Simulation summary

With r²SCAN+U, we obtain for ErMnO3 (space group No. 62) a vibrational free energy at 50 K of 63 meV per atom, a vibrational free energy at 100 K of 61 meV per atom, a vibrational free energy at 200 K of 52 meV per atom, a vibrational free energy at 298 K of 35 meV per atom, a vibrational free energy at 600 K of -53 meV per atom and a vibrational free energy at 1000 K of -226 meV per atom.